DFT results

[DFT (PBEsol)] rhombohedral Al2As4In3N(010) slab [R3m, no. 160], 6.0 Å film: electron affinity χ = 4.6 eV